According to DFT (r2SCAN), Hf0.5Zr0.5O2 (polar orthorhombic, No. 29) doped with Zn and W on 3.12% and 3.12% of the cation sites respectively (unstressed, a single quasi-random Hf15Zr15ZnWO64 supercell, uniform P reversal in which polar and spacer layers trade places) (remark: the same calculation in r2SCAN+rVV10 missed its lab check; another path to the same state is lower; real films switch at far lower fields) has an Ec,int from the path's maximum slope, forward direction of 12.1 MV/cm and a backward intrinsic coercive field (maximum-slope estimate from the switching path) of 9.7 MV/cm.
At the r2SCAN+rVV10 level, GaN (wurtzite), Zn content 8.33% and Ti content 8.33% of cation sites (uniform switching path through layered-hexagonal, (0001) film, ε_biax = -2%, one quasirandom Ga40Zn4Ti4N48 cell) (remark: this method missed its lab check; real films switch at far lower fields) shows an Ec,int from the path's maximum slope, forward direction of 45.7 MV/cm and a backward intrinsic coercive field (maximum-slope estimate from the switching path) of 44.7 MV/cm.
At the DFT (r2SCAN) level, ZrO2 (polar orthorhombic, No. 29) doped with Sc and W on 6.25% and 3.12% of the cation sites respectively (zero stress, single Zr29Sc2WO64 SQS, homogeneous polarization switching via Pbcm, O ions crossing the cation planes) (remark: the same calculation in r2SCAN+rVV10 missed its lab check; real films switch at far lower fields) shows an Ec,int from the path's maximum slope, forward direction of 14.8 MV/cm and a backward intrinsic coercive field (maximum-slope estimate from the switching path) of 14.8 MV/cm.
At the r2SCAN+rVV10 level, GaN (wurtzite), Mg content 16.7% and Ti content 16.7% of cation sites (uniform switching path through layered-hexagonal, (0001) film, ε_biax = -2%, one quasirandom Ga32Mg8Ti8N48 cell) (remark: this method missed its lab check; real films switch at far lower fields) shows an Ec,int from the path's maximum slope, forward direction of 38.3 MV/cm and a backward intrinsic coercive field (maximum-slope estimate from the switching path) of 37.6 MV/cm.
According to r2SCAN+rVV10, O-deficient orthorhombic Pca2_1 ZrO2 with uncompensated vacancies on 1.56% of the O sites ((001) thin film, ε_biaxial = -2%, Zr32O63 supercell, coherent switching via Pbcm with oxygen passing through the cation layers) (remark: this method missed its lab check; real films switch at far lower fields) has an Ec,int from the path's maximum slope, forward direction of 15.4 MV/cm and a backward intrinsic coercive field (maximum-slope estimate from the switching path) of 15.6 MV/cm.
According to DFT-PBEsol, polar orthorhombic (Pca21) Hf0.25Zr0.75O2 with Ba on 3.12% of the cation sites and compensating vacancies on 1.56% of the O sites (stress-free, one quasi-random Zr24Hf7BaO63 cell, uniform polarization reversal with oxygen crossing the cation planes, through Pbcm) (remark: the same calculation in r2SCAN+rVV10 missed its lab check; real films switch at far lower fields) has an Ec,int from the path's maximum slope, forward direction of 15.5 MV/cm and a backward intrinsic coercive field (maximum-slope estimate from the switching path) of 16.3 MV/cm.
According to DFT (r2SCAN), magnesium-doped wurtzite BeO (25% of cation sites) (zero stress, single Be36Mg12O48 SQS, homogeneous polarization switching via the nonpolar h-BN-like phase) (remark: the same calculation in r2SCAN+rVV10 missed its lab check; real films switch at far lower fields) has an Ec,int from the path's maximum slope, forward direction of 38.0 MV/cm and a backward intrinsic coercive field (maximum-slope estimate from the switching path) of 36.1 MV/cm.
According to r2SCAN+rVV10, polar orthorhombic HfO2 (space group 29) with cation-site Gd at 6.25% and compensating O vacancies on 1.56% of the O sublattice ((001) thin film, in-plane biaxial strain -2%, one Hf30Gd2O63 quasirandom supercell, homogeneous ferroelectric switching along the Pbcm path in which O²⁻ penetrates the cation planes) (remark: this method missed its lab check; real films switch at far lower fields) has an Ec,int from the path's maximum slope, forward direction of 21.1 MV/cm and a backward intrinsic coercive field (maximum-slope estimate from the switching path) of 20.5 MV/cm.
At the DFT-PBEsol level, Hf0.5Zr0.5O2 (polar orthorhombic, No. 29) doped with Sc and W on 6.25% and 3.12% of the cation sites respectively (fully relaxed, one Zr15Hf14Sc2WO64 SQS, uniform switching through the tetragonal P4_2/nmc structure) (remark: the same calculation in r2SCAN+rVV10 missed its lab check; real films switch at far lower fields) shows an Ec,int from the path's maximum slope, forward direction of 15.0 MV/cm and a backward intrinsic coercive field (maximum-slope estimate from the switching path) of 11.5 MV/cm.
At the DFT (r2SCAN) level, polar o-HfO2 co-doped with cation-site Gd (12.5%) and anion-site F (6.25%) (unstressed, a single quasi-random Hf28Gd4O60F4 supercell, uniform P reversal in which polar and spacer layers trade places) (remark: the same calculation in r2SCAN+rVV10 missed its lab check; another path to the same state is lower; real films switch at far lower fields) shows an Ec,int from the path's maximum slope, forward direction of 16.3 MV/cm and a backward intrinsic coercive field (maximum-slope estimate from the switching path) of 11.1 MV/cm.
According to DFT-PBEsol, polar orthorhombic ZrO2 (space group 29) with a cation-site Sn fraction of 6.25% (ε = 0% (biaxial), (111) film, Zr30Sn2O64 SQS supercell, uniform P reversal, spacer and polar layers trading places) (remark: the same calculation in r2SCAN+rVV10 missed its lab check; real films switch at far lower fields) has an Ec,int from the path's maximum slope, forward direction of 9.9 MV/cm and a backward intrinsic coercive field (maximum-slope estimate from the switching path) of 9.8 MV/cm.
According to DFT-PBEsol, ZrO2 (polar orthorhombic, No. 29) doped with Si and Sn on 3.12% and 3.12% of the cation sites respectively (fully relaxed, one Zr30SiSnO64 SQS, uniform switching through the tetragonal P4_2/nmc structure) (remark: the same calculation in r2SCAN+rVV10 missed its lab check; real films switch at far lower fields) has an Ec,int from the path's maximum slope, forward direction of 7.1 MV/cm and a backward intrinsic coercive field (maximum-slope estimate from the switching path) of 6.4 MV/cm.
According to r2SCAN+rVV10, polar orthorhombic HfO2 (space group 29) with cation-site Y at 6.25% and compensating O vacancies on 1.56% of the O sublattice ((111) thin film, in-plane biaxial strain -1%, one Hf30Y2O63 quasirandom supercell, homogeneous ferroelectric switching along the Pbcm path in which O²⁻ penetrates the cation planes) (remark: this method missed its lab check; real films switch at far lower fields) has an Ec,int from the path's maximum slope, forward direction of 18.3 MV/cm and a backward intrinsic coercive field (maximum-slope estimate from the switching path) of 17.5 MV/cm.
According to DFT (r2SCAN), polar orthorhombic Hf0.75Zr0.25O2 (space group 29) with a cation-site Si fraction of 3.12% (zero stress, single Hf23Zr8SiO64 SQS, homogeneous polarization switching via Pbcm, O ions crossing the cation planes) (remark: the same calculation in r2SCAN+rVV10 missed its lab check; real films switch at far lower fields) has an Ec,int from the path's maximum slope, forward direction of 19.8 MV/cm and a backward intrinsic coercive field (maximum-slope estimate from the switching path) of 20.0 MV/cm.
According to DFT (LDA), polar orthorhombic HfO2 (space group 29) with cation-site Er at 6.25% and compensating O vacancies on 1.56% of the O sublattice ((001) thin film, in-plane biaxial strain +2%, one Hf30Er2O63 quasirandom supercell, homogeneous ferroelectric switching along the Pbcm path in which O²⁻ penetrates the cation planes) (remark: the same calculation in r2SCAN+rVV10 missed its lab check; real films switch at far lower fields) has an Ec,int from the path's maximum slope, forward direction of 17.8 MV/cm and a backward intrinsic coercive field (maximum-slope estimate from the switching path) of 17.1 MV/cm.
At the r2SCAN+rVV10 level, polar orthorhombic (Pca21) HfO2 with Sr on 6.25% of the cation sites and compensating vacancies on 3.12% of the O sites ((001) film at 0% biaxial strain, one quasi-random Hf30Sr2O62 cell, uniform polarization reversal through the tetragonal structure) (remark: this method missed its lab check; the tetragonal structure is distorted; real films switch at far lower fields) shows an Ec,int from the path's maximum slope, forward direction of 13.9 MV/cm and a backward intrinsic coercive field (maximum-slope estimate from the switching path) of 5.6 MV/cm.
At the DFT-PBEsol level, ZnO (wurtzite), Na content 4.17% and Al content 4.17% of cation sites (zero stress, single Zn44Na2Al2O48 SQS, homogeneous polarization switching via the nonpolar h-BN-like phase) (remark: the same calculation in r2SCAN+rVV10 missed its lab check; real films switch at far lower fields) shows an Ec,int from the path's maximum slope, forward direction of 19.3 MV/cm and a backward intrinsic coercive field (maximum-slope estimate from the switching path) of 19.3 MV/cm.
At the DFT (r2SCAN) level, Hf0.5Zr0.5O2 (polar orthorhombic, No. 29) doped with Al and W on 6.25% and 3.12% of the cation sites respectively (zero stress, single Zr15Hf14Al2WO64 SQS, homogeneous polarization switching via Pbcm, O ions crossing the cation planes) (remark: the same calculation in r2SCAN+rVV10 missed its lab check; real films switch at far lower fields) shows an Ec,int from the path's maximum slope, forward direction of 15.1 MV/cm and a backward intrinsic coercive field (maximum-slope estimate from the switching path) of 15.6 MV/cm.
At the DFT-PBEsol level, polar orthorhombic Hf0.5Zr0.5O2 (space group 29) with cation-site Ba at 6.25% and compensating O vacancies on 3.12% of the O sublattice ((001) thin film, in-plane biaxial strain 0%, one Hf15Zr15Ba2O62 quasirandom supercell, homogeneous ferroelectric switching along the Pbcm path in which O²⁻ penetrates the cation planes) (remark: the same calculation in r2SCAN+rVV10 missed its lab check; real films switch at far lower fields) shows an Ec,int from the path's maximum slope, forward direction of 16.8 MV/cm and a backward intrinsic coercive field (maximum-slope estimate from the switching path) of 17.2 MV/cm.
According to r2SCAN+rVV10, O-deficient orthorhombic Pca2_1 HfO2 with uncompensated vacancies on 3.12% of the O sites ((111) film, 0% biaxial, Hf32O62 cell, uniform reversal (polar and spacer layers interchange)) (remark: this method missed its lab check; another path to the same state is lower; real films switch at far lower fields) has an Ec,int from the path's maximum slope, forward direction of 17.6 MV/cm and a backward intrinsic coercive field (maximum-slope estimate from the switching path) of 14.4 MV/cm.
At the DFT (r2SCAN) level, polar orthorhombic (Pca21) HfO2 with C on 1.56% of the anion sites and compensating vacancies on 1.56% of the O sites (stress-free, Hf32CO62 cell, uniform polarization reversal through the tetragonal structure) (remark: the same calculation in r2SCAN+rVV10 missed its lab check; real films switch at far lower fields) shows an Ec,int from the path's maximum slope, forward direction of 13.0 MV/cm and a backward intrinsic coercive field (maximum-slope estimate from the switching path) of 13.4 MV/cm.
According to DFT-PBEsol, Hf0.5Zr0.5O2 (polar orthorhombic, No. 29) doped with Y and V on 9.38% and 9.38% of the cation sites respectively (unstressed, a single quasi-random Hf13Zr13Y3V3O64 supercell, uniform P reversal in which polar and spacer layers trade places) (remark: the same calculation in r2SCAN+rVV10 missed its lab check; the polar phase is strongly distorted; real films switch at far lower fields) has an Ec,int from the path's maximum slope, forward direction of 5.4 MV/cm and a backward intrinsic coercive field (maximum-slope estimate from the switching path) of 6.6 MV/cm.
According to DFT (LDA), AlN (wurtzite), In content 8.33% and Gd content 8.33% of cation sites (zero stress, single Al40In4Gd4N48 SQS, homogeneous polarization switching via the nonpolar h-BN-like phase) (remark: the same calculation in r2SCAN+rVV10 missed its lab check; real films switch at far lower fields) has an Ec,int from the path's maximum slope, forward direction of 28.9 MV/cm and a backward intrinsic coercive field (maximum-slope estimate from the switching path) of 28.5 MV/cm.
According to DFT-PBEsol, polar orthorhombic (Pca21) Hf0.25Zr0.75O2 with Ga on 6.25% of the cation sites and compensating vacancies on 1.56% of the O sites (stress-free, one quasi-random Zr23Hf7Ga2O63 cell, uniform polarization reversal with oxygen crossing the cation planes, through Pbcm) (remark: the same calculation in r2SCAN+rVV10 missed its lab check; real films switch at far lower fields) has an Ec,int from the path's maximum slope, forward direction of 15.5 MV/cm and a backward intrinsic coercive field (maximum-slope estimate from the switching path) of 13.9 MV/cm.
According to DFT-PBEsol, Pca21-phase HfO2 doped with 12.5% Gd and 6.25% Si (cation-site basis) and containing 3.12% compensating O vacancies (O-site basis) (zero stress, single Hf26Gd4Si2O62 SQS, homogeneous polarization switching via Pbcm, O ions crossing the cation planes) (remark: the same calculation in r2SCAN+rVV10 missed its lab check; the polar phase is strongly distorted; real films switch at far lower fields) has an Ec,int from the path's maximum slope, forward direction of 21.1 MV/cm and a backward intrinsic coercive field (maximum-slope estimate from the switching path) of 29.1 MV/cm.
According to DFT (LDA), polar o-HfO2 co-doped with cation-site Al (6.25%) and anion-site H (3.12%) (zero stress, single Hf30Al2O62H2 SQS, homogeneous polarization switching via Pbcm, O ions crossing the cation planes) (remark: the same calculation in r2SCAN+rVV10 missed its lab check; real films switch at far lower fields) has an Ec,int from the path's maximum slope, forward direction of 17.9 MV/cm and a backward intrinsic coercive field (maximum-slope estimate from the switching path) of 14.8 MV/cm.
According to DFT (r2SCAN), wurtzite Al0.75Sc0.25N with Ca on 8.33% of the cation sites and Zr on 8.33% of the cation sites (stress-free, one quasi-random Al28Sc12Zr4Ca4N48 cell, uniform polarization reversal through the layered hexagonal structure) (remark: the same calculation in r2SCAN+rVV10 missed its lab check; real films switch at far lower fields) has an Ec,int from the path's maximum slope, forward direction of 12.9 MV/cm and a backward intrinsic coercive field (maximum-slope estimate from the switching path) of 12.1 MV/cm.
At the DFT (LDA) level, polar orthorhombic (Pca21) ZrO2 with Er on 6.25% of the cation sites and compensating vacancies on 1.56% of the O sites ((001) film at -2% biaxial strain, one quasi-random Zr30Er2O63 cell, uniform polarization reversal with oxygen crossing the cation planes, through Pbcm) (remark: the same calculation in r2SCAN+rVV10 missed its lab check; real films switch at far lower fields) shows an Ec,int from the path's maximum slope, forward direction of 18.5 MV/cm and a backward intrinsic coercive field (maximum-slope estimate from the switching path) of 17.4 MV/cm.
At the DFT (LDA) level, ZrO2 (polar orthorhombic, No. 29) doped with Ca and W on 3.12% and 3.12% of the cation sites respectively (unstressed, a single quasi-random Zr30CaWO64 supercell, uniform P reversal in which polar and spacer layers trade places) (remark: the same calculation in r2SCAN+rVV10 missed its lab check; real films switch at far lower fields) shows an Ec,int from the path's maximum slope, forward direction of 9.5 MV/cm and a backward intrinsic coercive field (maximum-slope estimate from the switching path) of 9.7 MV/cm.
At the r2SCAN+rVV10 level, polar o-HfO2 co-doped with cation-site Sc (6.25%) and anion-site H (3.12%) (fully relaxed, one Hf30Sc2O62H2 SQS, uniform switching through the tetragonal P4_2/nmc structure) (remark: this method missed its lab check; real films switch at far lower fields) shows an Ec,int from the path's maximum slope, forward direction of 18.4 MV/cm and a backward intrinsic coercive field (maximum-slope estimate from the switching path) of 17.3 MV/cm.
According to DFT (LDA), AlN (wurtzite), Zn content 12.5% and Ge content 12.5% of cation sites (zero stress, single Al36Zn6Ge6N48 SQS, homogeneous polarization switching via the nonpolar h-BN-like phase) (remark: the same calculation in r2SCAN+rVV10 missed its lab check; real films switch at far lower fields) has an Ec,int from the path's maximum slope, forward direction of 33.0 MV/cm and a backward intrinsic coercive field (maximum-slope estimate from the switching path) of 32.4 MV/cm.
According to DFT-PBEsol, GaN (wurtzite), Be content 25% and Zr content 25% of cation sites (zero stress, single Ga24Be12Zr12N48 SQS, homogeneous polarization switching via the nonpolar h-BN-like phase) (remark: the same calculation in r2SCAN+rVV10 missed its lab check; real films switch at far lower fields) has an Ec,int from the path's maximum slope, forward direction of 22.0 MV/cm and a backward intrinsic coercive field (maximum-slope estimate from the switching path) of 18.8 MV/cm.